DFT results

triclinic LaI2Br in P-1, no spin
functional: r²SCAN+rVV10
volume: 36.5 Å³/atom

cubic Rb3Bi
functional: r2SCAN meta-GGA
net magnetic moment: 0.00 μB/atom